Simulation summary

HISS run on Al on Si's site with added H near the interface of nitrided SiO2 on the polar faces of 4H-SiC, Si-face 4H-SiC(0001)/nitrided SiO2 interface 1, 5.8 Å on the 4H-SiC side (remark: one site in one model; a metastable level in HSE06; the same calculation in HSE06 missed its lab check) finished: E(-1/-2) − EV in terms of the 4H-SiC valence band edge = 2.16 eV